DFT results

crystal  space group  method  frequency of the lowest Γ-point optical mode (negative values denote imaginary frequencies) [cm^-1]
Bi2RuAlO6  P4/mmm  MACE-MPA-0 (machine-learned potential)  -177.1
Hf2ZrSSe5  #156  MACE-MPA-0+D3(BJ) (machine-learned potential)  17.77